First-principles data

r2SCAN+rVV10 run on Pb6Se5 (C2/m, #12) finished: bulk modulus B_0 = 42 GPa
r2SCAN+rVV10 run on Al2AsSe4 (P4/nnc, #126) finished: bulk modulus B_0 = 30 GPa